Simulation summary

Formula	Space group	System	Theory	Result
tetragonal HgCdPb3	I4mm	-	r2SCAN meta-GGA	ρ 11.09 g cm⁻³; decomposition energy (negative if stable) 24 meV per atom; energy of cohesion 1.97 eV per atom; density of states at the Fermi level 0.41 per eV per atom
trigonal Cs4MnZr2Cl12	P3m1	-	r²SCAN+rVV10	volume 29.3 Å^3/atom
tetragonal YMg2Ru2	I4/mmm	-	DFT (PBEsol)	volume 17.3 Å^3/atom
tetragonal KNbN2	I-42d	-	B3LYP	net spin moment 0.00 Bohr magnetons per atom
rhombohedral Ba2SrUO6	R-3	gap: HSE06, wavelength: 589, thickness: 500	an independent-particle absorption spectrum (PBEsol, shifted to HSE06's gap)	calculated blueshift of the optical absorption onset from the electronic band gap 0.55 eV; spread in the absorption edge across light polarizations 0.17 eV; α at λ = 589 nm 0.00 per μm; photovoltaic efficiency limit for an absorber thickness of 500 nm 0.0 %; Vd 34.5
monoclinic B2SO6	C2	-	r²SCAN, of the electrons alone, at long wavelengths	birefringence 0.073; index of refraction (n) 1.588
trigonal K2PbMgI6	P312	-	r²SCAN+rVV10	calculated smallest direct band-gap energy Eg,dir 3.66 eV
OsB	P-6m2	-	r²SCAN+rVV10	net spin moment 0.00 Bohr magnetons per atom
fergusonite lanthanum niobate	-	-	r²SCAN+rVV10	pressure coefficient of the mean refractive index 6.46 10⁻³ per GPa; maximum stress-optic coefficient 10.19 per TPa; largest longitudinal-mode acousto-optic figure of merit 6.11 10⁻¹⁵ s³/kg; highest value of the Brillouin figure n⁷p²/(ρv) 242 10⁻⁹ m² s/kg
cubic TaFeP	F-43m	temperature: 300	Boltzmann equation in r²SCAN	orientationally averaged κ_lat at 300 K from r2SCAN 38.8 W/m-K
orthorhombic VSiB	Pnma	-	r2SCAN meta-GGA	net spin moment 0.00 Bohr magnetons per atom
orthorhombic Li2MnBr4	Cmmm	-	r²SCAN+U	calculated smallest direct band-gap energy Eg,dir 3.86 eV